Calculated properties

PBE+D3(BJ) run on WMoSe₄ in Pmma, #51, -2% biaxial strain in the (100) plane finished: strain energy Es = 12.15 meV atom⁻¹, mean in-plane stress (negative in compression) = -4.906 GPa
SevenNet-l3i5 (machine-learned potential) run on SrPdGa₃ in Cmcm, #63, +3% uniaxial strain along [100] (remark: doubtful: it relaxed to a cell whose proportions differ from the given one's by over 8%) finished: strain energy Es = 1.627 meV atom⁻¹, tension-positive uniaxial stress = 0.811 GPa
DFT-PBEsol run on PbCd₃S₂Se₂ in Cm, #8, +2% biaxial strain in the (100) plane finished: strain energy Es = 2.115 meV atom⁻¹, mean in-plane stress (negative in compression) = 0.620 GPa
DFT-PBE run on Ca₂OsH₆ in Fm3̄m, #225, -1% biaxial strain in the (110) plane finished: strain energy Es = 0.890 meV atom⁻¹, mean in-plane stress (negative in compression) = -1.362 GPa
SevenNet-l3i5 (machine-learned potential) run on Ta₂O₅ in Pmm2, #25, +0.8% biaxial strain in the (001) plane (remark: doubtful) finished: strain energy Es = 2.303 meV atom⁻¹, mean in-plane stress (negative in compression) = 3.555 GPa
DFT-r2SCAN run on SnGeTe₂ in P4/mmm, #123, +3% biaxial strain in the (001) plane finished: strain energy Es = 20.56 meV atom⁻¹, mean in-plane stress (negative in compression) = 3.507 GPa
DFT-r2SCAN run on B1 ScN, +2.25% shear strain between [110] and [001] finished: strain energy Es = 3.228 meV atom⁻¹, shear component of the stress tensor = 4.012 GPa
PET-OMat-S (machine-learned potential) run on Pb₂SSe in P4/mmm, #123, +1.2% biaxial strain in the (110) plane finished: strain energy Es = 3.203 meV atom⁻¹, mean in-plane stress (negative in compression) = 1.443 GPa
DFT-PBEsol run on Sb₂STe₂, 2D slab, +0.75% biaxial strain in its plane finished: strain energy Es = 0.822 meV atom⁻¹, average in-plane stress σ2D (+ tensile, − compressive) = 0.619 N/m
MS2 run on SnSi₃ in P3m1, #156, -1.6% uniaxial strain along [11-20] (remark: doubtful: it includes the strain energy of another functional's geometry) finished: strain energy Es = 4.650 meV atom⁻¹
GFN1-xTB (tight binding) run on α-Ti in P6₃/mmc, #194, +0.8% biaxial strain in the (0001) plane finished: strain energy Es = 2.557 meV atom⁻¹, mean in-plane stress (negative in compression) = 2.015 GPa
DFT-PBE run on rock-salt ZnO in Fm-3m, -1% biaxial strain in the (111) plane finished: strain energy Es = 2.039 meV atom⁻¹, mean in-plane stress (negative in compression) = -3.037 GPa
CHGNet 0.3.0 (machine-learned potential) run on CdZn2O3 in Cm, -1.5% uniaxial strain along [100] finished: strain energy Es = 0.799 meV atom⁻¹, tension-positive uniaxial stress = -1.254 GPa
PET-OMAD-S (machine-learned potential) run on hexagonal WSi2 in P6222, +2.25% biaxial strain in the (10-10) plane, other dimensions held finished: strain energy Es = 21.29 meV atom⁻¹, mean in-plane stress (negative in compression) = 10.73 GPa
PBE+D3(BJ) run on CdZnO₂ in Pmc2₁, #26, +2.25% biaxial strain in the (010) plane, other dimensions held finished: strain energy Es = 10.40 meV atom⁻¹, mean in-plane stress (negative in compression) = 5.015 GPa
MACE-MPA-0 (machine-learned potential) run on Pd₃Ag₃Sn₂ in Pmm2, #25, +3% biaxial strain in the (001) plane, other dimensions held finished: strain energy Es = 18.19 meV atom⁻¹, mean in-plane stress (negative in compression) = 4.986 GPa
SevenNet-l3i5 (machine-learned potential) run on Na₃TaNb₂O₉ in P3̄m1, #164, +1% biaxial strain in the (0001) plane finished: strain energy Es = 2.126 meV atom⁻¹, mean in-plane stress (negative in compression) = 2.656 GPa
DFT-PBE run on Ga₄P₃Sb in Amm2, #38, +0.5% uniaxial strain along [100] finished: strain energy Es = 0.167 meV atom⁻¹, tension-positive uniaxial stress = 0.542 GPa
SevenNet-0 (machine-learned potential) run on HfTi2N3 in I4/mmm, -1.2% biaxial strain in the (100) plane finished: strain energy Es = 4.110 meV atom⁻¹, mean in-plane stress (negative in compression) = -5.325 GPa
r2SCAN+D3(BJ) run on HfTaSi₂O₈ in C2/m, #12, -1.5% biaxial strain in the (100) plane finished: strain energy Es = 6.734 meV atom⁻¹, mean in-plane stress (negative in compression) = -5.936 GPa
PET-OMat-S (machine-learned potential) run on Co3Mn2S2 in R-3m, -3% biaxial strain in the (0001) plane finished: strain energy Es = 13.71 meV atom⁻¹, mean in-plane stress (negative in compression) = -5.656 GPa
DFT-PBE run on Al₂NP in P3m1, #156, -0.75% biaxial strain in the (0001) plane finished: strain energy Es = 1.376 meV atom⁻¹, mean in-plane stress (negative in compression) = -1.770 GPa
DFT-PBE run on Ba₄PbTi₅O₁₅ in P4/mmm, #123, +1.5% biaxial strain in the (001) plane finished: strain energy Es = 5.147 meV atom⁻¹, mean in-plane stress (negative in compression) = 4.302 GPa
DFT (LDA) run on Pb₂ZrTiO₆ in Pmm2, #25, +2.25% biaxial strain in the (010) plane, other dimensions held finished: strain energy Es = 10.94 meV atom⁻¹, mean in-plane stress (negative in compression) = 5.464 GPa
DFT-PBE run on CoAuC₂Se₂ in Pc, #7, -1.5% biaxial strain in the (001) plane, other dimensions held finished: strain energy Es = 5.323 meV atom⁻¹, mean in-plane stress (negative in compression) = -4.433 GPa
MACE-MPA-0 (machine-learned potential) run on Sc3TaO7 in C2221, +1% biaxial strain in the (001) plane finished: strain energy Es = 1.897 meV atom⁻¹, mean in-plane stress (negative in compression) = 2.504 GPa
MACE-MPA-0 (machine-learned potential) run on FePI in Pmn2₁, #31, -1% uniaxial strain along [010] (remark: doubtful: it relaxed to a cell whose proportions differ from the given one's by over 8%) finished: strain energy Es = 0.461 meV atom⁻¹, tension-positive uniaxial stress = -0.761 GPa
MACE-MPA-0 (machine-learned potential) run on MnFe₃Ni₄ in I4/mmm, #139, +1% uniaxial strain along [001] finished: strain energy Es = 0.837 meV atom⁻¹, tension-positive uniaxial stress = 2.354 GPa
DFT-r2SCAN run on 3R-CuInO₂, -3% uniaxial strain along [0001], other dimensions held finished: strain energy Es = 14.55 meV atom⁻¹, tension-positive uniaxial stress = -11.22 GPa
DFT-PBE run on delafossite ScCuO₂ in R3̄m, #166, +2.4% uniaxial strain along [0001], other dimensions held finished: strain energy Es = 7.566 meV atom⁻¹
DFT-PBEsol run on LaYNb₂O₈ in C2, #5, +6.75% shear strain between [100] and [010] finished: strain energy Es = 9.594 meV atom⁻¹, shear component of the stress tensor = 3.400 GPa
DFT-r2SCAN run on RbKH4N2 in Pm, -1.5% uniaxial strain along [100] finished: strain energy Es = 0.379 meV atom⁻¹, tension-positive uniaxial stress = -0.396 GPa